Simulation summary

With r2SCAN, we obtain for Mg2Fe2SnRu2O12 [C2/m, monoclinic] a largest atomic moment of 3.65 μB, a magnetisation of 0.00 T and a lead of parallel spins over the best other order of -149 meV per magnetic atom.

With r2SCAN, we obtain for a (3 0 1) slab of CaPd3Ti4O12 [Im-3, cubic] a surface energy of 1.18 J/m2.

Calculations on LaFeSnO5 [P-1, triclinic] with r²SCAN+U+rVV10 yield a largest atomic moment of 3.75 μB, a magnetisation of 0.00 T and a lead of parallel spins over the best other order of -11 meV per magnetic atom.

With r²SCAN+rVV10, we obtain for AuGeSe3 [C2/m] a volume of 25.4 Å³/atom.

With r²SCAN+rVV10, we obtain for MnZn2Ga2P4 [I-42m] a volume of 18.8 Å³/atom.

Calculations on Ag2HfSiO5 [P21/c, monoclinic] with r2SCAN yield a volume of 12.7 Å³/atom.

Calculations on AlCr3Te6 [P-31m] with r2SCAN yield a shear modulus of 25 GPa and a Young's modulus of 63 GPa.

With r2SCAN, we obtain for CsK2CuGe4 [Pnma, orthorhombic] a density of 3.96 g/cm³, an energy above competing phases of 58 meV/atom and a cohesive energy of 2.92 eV/atom.